{"compound": "MgLaSn", "space_group": "P63/mmc", "system": "Ag substituting for Mg, 1 in 12", "method": "HSE06", "remark": "doubtful: it includes the strain energy of another functional's geometry", "substitutional energy [eV]": -0.11}
{"compound": "Ti5Si4", "space_group": "P41212", "system": "Ga substituting for Si (site 2 of 2), 1 in 16", "method": "r2SCAN", "substitutional energy [eV]": 0.76}
{"compound": "infinite-layer CaCuO2", "system": "Ta incorporated on the Ca sublattice (TaCa), 1 in 8", "method": "PET-OMAD-S (machine-learned potential)", "substitutional energy [eV]": -0.51}
{"compound": "B-type scandium sesquioxide", "system": "Ti incorporated on the Sc sublattice (TiSc) (site 2 of 3), 1 in 18", "method": "HSE06", "remark": "doubtful: it includes the strain energy of another functional's geometry", "substitutional energy [eV]": 1.80}
{"compound": "orthorhombic zinc germanium dinitride", "system": "W incorporated on the Zn sublattice (WZn), 1 in 8", "method": "r2SCAN", "remark": "doubtful: it includes the strain energy of another functional's geometry", "substitutional energy [eV]": 5.36}
{"compound": "Ti3C2N", "space_group": "C2/m", "system": "Hf incorporated on the Ti sublattice (HfTi) (site 2 of 2), 1 in 15", "method": "r2SCAN", "remark": "doubtful", "substitutional energy [eV]": 0.24}
{"compound": "Ca2MgAu3Al4", "space_group": "C222", "system": "Ge incorporated on the Al sublattice (GeAl) (site 3 of 3), 1 in 12", "method": "PBEsol", "remark": "doubtful: it relaxed to a cell whose proportions differ from the given one's by over 8%", "substitutional energy [eV]": -0.42}
{"compound": "Ba5Ag3", "space_group": "P6_3/mcm", "system": "La incorporated on the Ba sublattice (LaBa) (14-fold site), 1 in 20", "method": "r2SCAN", "substitutional energy [eV]": 0.17}
{"compound": "CoWP2", "space_group": "P6_3/mmc", "system": "Ni incorporated on the Co sublattice (NiCo), 1 in 8", "method": "PBEsol", "substitutional energy [eV]": 0.20}
{"compound": "Ca2PdZn4Si3", "space_group": "P-4m2", "system": "Cd substituting for Ca, 1 in 8", "method": "r2SCAN", "substitutional energy [eV]": 2.54}
{"compound": "GeSi7", "space_group": "R-3m", "system": "Sb incorporated on the Ge sublattice (SbGe), under +0.8% of biaxial strain in the (0001) plane ({111} on the underlying cubic axes), 1 in 4", "method": "HSE06", "remark": "doubtful: it includes the strain energy of another functional's geometry", "substitutional energy [eV]": -0.02}
{"compound": "Pt2Ge", "space_group": "P31m", "system": "Sb incorporated on the Pt sublattice (SbPt) (10-fold site), 1 in 18", "method": "HSE06", "substitutional energy [eV]": 2.15}
{"compound": "Ba2MgAs2", "space_group": "Cmc21", "system": "Rb substituting for Ba (7-fold site), 1 in 12", "method": "PBEsol", "substitutional energy [eV]": 2.30}
{"compound": "PtSeTe", "space_group": "C2/m", "system": "Ga incorporated on the Pt sublattice (GaPt) (next to 6 Se), 1 in 12", "method": "r²SCAN+D3(BJ)-ATM", "remark": "doubtful: it includes the strain energy of another functional's geometry", "substitutional energy [eV]": -0.47}
{"compound": "BaAlGe", "space_group": "P6_3/mmc", "system": "La incorporated on the Ba sublattice (LaBa) (site 1 of 2), 1 in 16", "method": "WC", "remark": "doubtful: it includes the strain energy of another functional's geometry", "substitutional energy [eV]": -0.27}
{"compound": "CuGaCl2I2", "space_group": "P1", "system": "Se incorporated on the Cl sublattice (SeCl) (site 1 of 2), 1 in 12", "method": "PET-OMat-S (machine-learned potential)", "substitutional energy [eV]": 1.81}
{"compound": "Pt2B", "space_group": "P6_3/mmc", "system": "Ni incorporated on the Pt sublattice (NiPt), 1 in 16", "method": "r2SCAN", "substitutional energy [eV]": 0.18}
{"compound": "Mg4Ag2Cu", "space_group": "R-3m", "system": "Al incorporated on the Mg sublattice (AlMg) (11-fold site), 1 in 16", "method": "SevenNet-l3i5 (machine-learned potential)", "substitutional energy [eV]": 0.01}
{"compound": "In5Al2PAs6", "space_group": "Imm2", "system": "Hf incorporated on the In sublattice (HfIn) (site 2 of 5), 1 in 10", "method": "r2SCAN", "substitutional energy [eV]": 0.40}
{"compound": "Mg5Zn3", "space_group": "C2/m", "system": "Ga incorporated on the Zn sublattice (GaZn) (next to 8 Mg and 4 Zn), 1 in 12", "method": "r2SCAN", "remark": "doubtful", "substitutional energy [eV]": -0.05}
{"compound": "Ag2SiTe3", "space_group": "Cm", "system": "Pb incorporated on the Ag sublattice (PbAg), 1 in 12", "method": "HSE06", "substitutional energy [eV]": 0.95}
{"compound": "Ga2Al4N3P3", "space_group": "P3m1", "system": "Te incorporated on the P sublattice (TeP) (next to 4 Ga), 1 in 12", "method": "r2SCAN", "remark": "doubtful", "substitutional energy [eV]": 2.06}
{"compound": "Ta8Pt", "space_group": "Fmmm", "system": "W incorporated on the Ta sublattice (WTa) (next to 8 Ta), 1 in 32", "method": "PBEsol", "substitutional energy [eV]": -0.16}
{"compound": "FeGa3", "space_group": "P42/mnm", "system": "Nb substituting for Fe, 1 in 8", "method": "BEEF-vdW", "remark": "doubtful: it includes the strain energy of another functional's geometry", "substitutional energy [eV]": 1.48}